Computed values

At the LAK with a full core hole on r2SCAN geometries level, an O atom (neighbours Ga at 1.93 Å (which has 3 O), Zn at 2.06 Å (5 O), In at 2.11 Å (6 O), In at 2.30 Å (6 O); 3.07 Å from the defect) at an O vacancy (charge 0; the missing O was bonded to 1 In, 1 Ga and 1 Zn; nearest metals Ga at 1.7 Å, Zn at 1.9 Å, In at 2.4 Å, Zn at 3.0 Å and Zn at 3.5 Å) in amorphous phase of In-Ga-Zn-O with 4:2:3 cation stoichiometry (remark: such values missed their lab check; a learned potential made the glass) shows a shift of the onset of the O K-edge absorption (relative to the same atom without the defect) of -0.29 eV and a shift of the centroid of the O K-edge absorption (relative to the same atom without the defect) of 0.07 eV. According to r2SCAN with a full core hole, an O atom (of a hydroxyl; neighbours Zn at 2.00 Å (which has 4 O), In at 2.17 Å (6 O), In at 2.24 Å (6 O); H at 1.020 Å; 1.02 Å from the defect) at interstitial H (charge +1; as a hydroxyl; nearest metals Zn at 2.3 Å, Zn at 2.4 Å, In at 2.4 Å, Zn at 2.4 Å and In at 2.8 Å) in amorphous indium-zinc oxide (1:2 In:Zn) (remark: such values missed their lab check; a learned potential made the glass) has a shift of the onset of the O K-edge absorption (relative to the same atom without the defect) of 1.77 eV and a shift of the centroid of the O K-edge absorption (relative to the same atom without the defect) of 1.31 eV. At the LAK with a full core hole on r2SCAN geometries level, an O atom (neighbours Ga at 1.98 Å (which has 5 O), In at 2.07 Å (4 O), In at 2.08 Å (5 O); 3.18 Å from the defect) at an O vacancy (charge +2; the missing O was bonded to 2 In, 1 Ga and 1 Zn; nearest metals In at 2.3 Å, Zn at 2.5 Å, In at 3.0 Å, Ga at 3.3 Å and Ga at 3.4 Å) in amorphous InGaZnO4 (cooled at 270 K/ps) (remark: such values missed their lab check; a learned potential made the glass; includes a lasting rearrangement of the glass) shows a shift of the onset of the O K-edge absorption (relative to the same atom without the defect) of -0.60 eV and a shift of the centroid of the O K-edge absorption (relative to the same atom without the defect) of 0.16 eV. According to r2SCAN with a full core hole, an O atom (neighbours Ga at 1.88 Å (which has 5 O), Zn at 2.07 Å (5 O), In at 2.08 Å (5 O), Zn at 2.27 Å (5 O); 3.16 Å from the defect) at an O vacancy (charge +2; the missing O was bonded to 3 In; nearest metals In at 2.5 Å, In at 2.6 Å, In at 3.0 Å, Zn at 3.2 Å and Zn at 3.4 Å) in amorphous phase of In-Ga-Zn-O with 3:1:2 cation stoichiometry (remark: such values missed their lab check; a learned potential made the glass) has a shift of the onset of the O K-edge absorption (relative to the same atom without the defect) of -0.36 eV and a shift of the centroid of the O K-edge absorption (relative to the same atom without the defect) of 0.61 eV. At the LAK with a full core hole on r2SCAN geometries level, an O atom (of a hydroxyl; neighbours Ga at 1.88 Å (which has 4 O), Zn at 1.96 Å (4 O); H at 0.993 Å; 0.99 Å from the defect) at interstitial H (charge +1; as a hydroxyl; nearest metals Zn at 2.4 Å, Ga at 2.4 Å, Zn at 2.5 Å, Zn at 2.7 Å and Ga at 2.9 Å) in amorphous gallium-zinc oxide (1:2 Ga:Zn) (remark: such values missed their lab check; a learned potential made the glass) shows a shift of the onset of the O K-edge absorption (relative to the same atom without the defect) of 2.00 eV and a shift of the centroid of the O K-edge absorption (relative to the same atom without the defect) of 1.19 eV. At the r2SCAN with half a core hole level, an O atom (neighbours Ga at 1.84 Å (which has 4 O), Ga at 1.88 Å (4 O), Ga at 1.97 Å (3 O); 3.52 Å from the defect) at an O vacancy (charge 0; the missing O was bonded to 1 Ga and 3 Zn; nearest metals Ga at 1.6 Å, Zn at 1.7 Å, Zn at 2.6 Å, Zn at 2.8 Å and Ga at 3.2 Å) in amorphous Ga-Zn oxide (Ga:Zn = 1:5) (remark: such values missed their lab check; a learned potential made the glass) shows a shift of the onset of the O K-edge absorption (relative to the same atom without the defect) of -0.21 eV and a shift of the centroid of the O K-edge absorption (relative to the same atom without the defect) of -0.04 eV. According to r2SCAN with half a core hole, an O atom (of a hydroxyl; neighbours Ga at 1.87 Å (which has 4 O), Ga at 2.19 Å (5 O); H at 0.972 Å; 0.97 Å from the defect) at interstitial H (charge +1; as a hydroxyl; nearest metals Ga at 2.3 Å, Ga at 2.8 Å, Ga at 2.9 Å, Zn at 2.9 Å and Ga at 3.1 Å) in amorphous Ga-Zn oxide (Ga:Zn = 5:1) (remark: such values missed their lab check; a learned potential made the glass) has a shift of the onset of the O K-edge absorption (relative to the same atom without the defect) of 1.58 eV and a shift of the centroid of the O K-edge absorption (relative to the same atom without the defect) of 1.11 eV. According to r2SCAN with a full core hole, an O atom (of a hydroxyl; neighbours Ga at 1.86 Å (which has 4 O), Zn at 2.02 Å (5 O); H at 0.969 Å; 0.97 Å from the defect) at interstitial H (charge +1; as a hydroxyl; nearest metals Ga at 2.3 Å, Zn at 2.5 Å, Ga at 2.5 Å, Ga at 2.5 Å and Zn at 2.8 Å) in amorphous phase of In-Ga-Zn-O with 1:4:1 cation stoichiometry (remark: such values missed their lab check; a learned potential made the glass) has a shift of the onset of the O K-edge absorption (relative to the same atom without the defect) of 1.64 eV and a shift of the centroid of the O K-edge absorption (relative to the same atom without the defect) of 0.48 eV. According to r2SCAN with half a core hole, an O atom (neighbours Ga at 1.88 Å (which has 4 O), Zn at 1.94 Å (4 O), In at 2.33 Å (5 O); 1.53 Å from the defect) at an O vacancy (charge +2; the missing O was bonded to 2 In, 1 Ga and 1 Zn; nearest metals Ga at 1.7 Å, Zn at 2.1 Å, In at 2.4 Å, In at 2.5 Å and In at 3.5 Å) in amorphous In-Ga-Zn oxide (In:Ga:Zn = 2:3:1) (remark: such values missed their lab check; a learned potential made the glass; includes a lasting rearrangement of the glass) has a shift of the onset of the O K-edge absorption (relative to the same atom without the defect) of -0.12 eV and a shift of the centroid of the O K-edge absorption (relative to the same atom without the defect) of -1.17 eV. At the LAK with a full core hole on r2SCAN geometries level, an O atom (neighbours In at 1.99 Å (which has 4 O), In at 2.15 Å (5 O), In at 2.21 Å (5 O); 1.94 Å from the defect) at an O vacancy (charge +2; the missing O was bonded to 3 In; nearest metals In at 1.9 Å, In at 2.0 Å, In at 2.2 Å, In at 3.7 Å and In at 3.9 Å) in amorphous indium-zinc oxide (5:1 In:Zn) (remark: such values missed their lab check; a learned potential made the glass) shows a shift of the onset of the O K-edge absorption (relative to the same atom without the defect) of -1.09 eV and a shift of the centroid of the O K-edge absorption (relative to the same atom without the defect) of -0.31 eV. According to LAK with a full core hole on r2SCAN geometries, an O atom (neighbours In at 2.07 Å (which has 5 O), In at 2.23 Å (6 O), In at 2.27 Å (6 O), In at 2.39 Å (5 O); 2.26 Å from the defect) at an O vacancy (charge +2; the missing O was bonded to 3 In and 1 Ga; nearest metals In at 2.2 Å, In at 2.3 Å, Ga at 2.4 Å, In at 2.5 Å and In at 3.3 Å) in amorphous phase of In-Ga-Zn-O with 2:1:1 cation stoichiometry (remark: such values missed their lab check; a learned potential made the glass) has a shift of the onset of the O K-edge absorption (relative to the same atom without the defect) of 0.13 eV and a shift of the centroid of the O K-edge absorption (relative to the same atom without the defect) of -0.49 eV. According to r2SCAN with half a core hole, an O atom (neighbours Ga at 1.89 Å (which has 4 O), Zn at 1.96 Å (4 O), Zn at 2.07 Å (4 O), In at 2.38 Å (3 O); 3.18 Å from the defect) at an O vacancy (charge 0; the missing O was bonded to 2 In and 2 Zn; nearest metals In at 1.6 Å, Zn at 1.8 Å, In at 2.3 Å, Zn at 2.5 Å and Zn at 3.4 Å) in amorphous In-Ga-Zn oxide (In:Ga:Zn = 2:1:3) (remark: such values missed their lab check; a learned potential made the glass) has a shift of the onset of the O K-edge absorption (relative to the same atom without the defect) of -0.31 eV and a shift of the centroid of the O K-edge absorption (relative to the same atom without the defect) of -0.06 eV.